Computed values

Formula & Symmetry & Theory & Maximum shear piezoelectric coefficient [pC/N] \\
\hline
K$_3$InF$_6$ & R$\bar{3}$ & a symmetry test for piezoelectricity & 0.0 \\